Computed values

| Formula | Symmetry | System | Method | Remark | Result |
|---|---|---|---|---|---|
| Ti3Co4Cu | R-3m | - | GGA-PBEsol | - | density of states within about 0.2 eV of the Fermi level 0.774 states/eV per atom; shear modulus (Hill average) 38.42 GPa; Young's modulus (Hill average) 108.5 GPa; elastic constant C11 304.1 GPa; elastic constant C12 173.6 GPa; elastic constant C13 140.3 GPa |
| In2GaSe2S | P3m1 | - | HSE06+D3 | - | volume 27.3 Å³/atom |
| Ca3La6BC2Pb3 | C2/m | - | GGA-PBEsol | - | density of states within about 0.4 eV of the Fermi level 0.475 states/eV per atom |
| A15 Mo3Si | Pm-3n | -4.5% uniaxial strain along [001], other dimensions held | M11-L | doubtful | density of states within about 0.2 eV of the Fermi level 0.427 states/eV per atom |
| TaRuCoGa | F-43m | under biaxial strain of +2% in the (111) plane, other dimensions fixed | LDA (VWN) | - | density of states within about 0.2 eV of the Fermi level 0.678 states/eV per atom; mean Fermi velocity 2.505 10⁵ m/s; spin polarisation near the Fermi level 29.96 %; largest spin moment on one atom 0.672 μB |
| BaSbAs2 | C2/m | applied [010]–[100] shear of +4.5% | PET-OMAD-S (machine-learned potential) | - | energy relative to the unstrained cell 4.898 meV/atom; shear stress 1.209 GPa |
| In4SbTe3S | Cm | - | r²SCAN | - | volume 29.4 Å³/atom |
| Hf2ZrCo2Ga6 | Pmmn | - | GGA-PBE | - | volume 16.1 Å³/atom |
| SrGeF | R-3m | - | DSH | - | theoretical band gap 1.21 eV |
| SnClI | Pnma | - | r²SCAN+rVV10 | - | volume 31.6 Å³/atom |
| YClAt2 | R3m | - | PET-MAD-S 1.6+D3(BJ) (machine-learned potential) | - | lowest optical phonon at the zone centre (negative if imaginary) 43.30 cm⁻¹ |
| lithium gallium telluride (LiGaTe2) | I4/mcm | - | GGA-PBEsol | - | lowest optical phonon at the zone centre (negative if imaginary) -79.87 cm⁻¹ |